We ran r2SCAN+rVV10 on CuPt4Ni3 (I4/mmm) and found that its formation energy is -0.1 eV/atom.
When Ni2SnSb (P-6m2) is calculated with vdW-DF2, the formation energy is 0.0 eV/atom.
When Ba5Cd (C2/m) is calculated with HSE06 hybrid DFT, the formation energy is -0.1 eV/atom.
When Zn6SSeTe4 (Cm) is calculated with r2SCAN+rVV10 (remark: doubtful: it includes the strain energy of another functional's geometry), the formation energy is -0.5 eV/atom.
When Na2Cu2CaBi2 (R-3m) is calculated with r2SCAN meta-GGA, the formation energy is -0.4 eV/atom.
When CrNi2Al (Pm-3m) is calculated with SevenNet-0 (machine-learned potential) (remark: not the ground state), the formation energy is -0.2 eV/atom.
We ran r2SCAN meta-GGA on Hg3Sn3Se4Te2 (C2/m) and found that its formation energy is -0.2 eV/atom.
When cubic CaRuO3 is calculated with optB88-vdW (remark: doubtful), the formation energy is -2.0 eV/atom.
When B2PSb (I-42d) is calculated with PET-MAD-S 1.6 (machine-learned potential), the formation energy is 0.0 eV/atom.
We ran DFT (PBEsol) on Mn3Sn (P63/mmc) and found that its formation energy is 0.1 eV/atom.
When ordered In0.5Ga0.25Al0.25Se (I-4) is calculated with DFT-LDA (remark: doubtful: it includes the strain energy of another functional's geometry), the formation energy is -0.5 eV/atom.
We ran DFT (PBEsol) on ordered Mg0.4Cd0.4Zn0.2Se (Imm2) and found that its formation energy is -0.8 eV/atom.
When ZrTi3Pt4In2Sb2 (C2) is calculated with PET-OMat-S (machine-learned potential), the formation energy is -0.8 eV/atom.
We ran r2SCAN+D3(BJ) on Zr2WVS8 (Pmm2) and found that its formation energy is -1.2 eV/atom.
We ran WC on SrSc2InGe (I4mm) (remark: doubtful: it includes the strain energy of another functional's geometry) and found that its formation energy is -0.5 eV/atom.
When ordered Ga0.5Al0.5Se (I4/mcm) is calculated with rSCAN, the formation energy is -0.7 eV/atom.
We ran SCAN on WNb (Cmmm) (remark: doubtful: it includes the strain energy of another functional's geometry) and found that its formation energy is -0.1 eV/atom.
When ordered Ga2.5Al0.5N2Sb (P3m1) is calculated with r2SCAN meta-GGA, the formation energy is -0.4 eV/atom.
We ran DFT (PBEsol) on LaAg2Zn (C2/c) and found that its formation energy is -0.3 eV/atom.
When RbMoTeO6 (P-31m) is calculated with r2SCAN meta-GGA, the formation energy is -1.7 eV/atom.
We ran DFT (PBEsol) on ordered Cd0.5Zn0.5S0.5Se0.5 (P6_3mc) and found that its formation energy is -0.6 eV/atom.
We ran r2SCAN meta-GGA on Sc3Sn2N4 (R-3m) and found that its formation energy is -0.9 eV/atom.
When Ta3TiMo2Pt2 (I4mm) is calculated with MACE-MPA-0 (machine-learned potential), the formation energy is -0.4 eV/atom.
When ScIrCoSn (F-43m) is calculated with RPA@PBEsol (remark: doubtful: it includes the strain energy of another functional's geometry), the formation energy is -0.6 eV/atom.